DFT results

- BaCu2TiS4 in I222, at 1.5 GPa: DFT (PBEsol) average volume per atom 20.9 Å3/atom
- Li4Cl2IBr in I-4: DFT (PBEsol) average volume per atom 24.2 Å3/atom
- TiAuIn2 in P4/mmm: SCAN+rVV10 average volume per atom 18.5 Å3/atom
- CrAlF₆ in #225: DFT (PBEsol) average volume per atom 12.7 Å3/atom